DFT results

rhombohedral MgTi<sub>2</sub>TaO<sub>6</sub> (space group R3, no. 146), ε<sub>biax</sub> = +1.6% in the (0001) plane; r2SCAN; calculated E<sub>gap</sub> 0.00 eV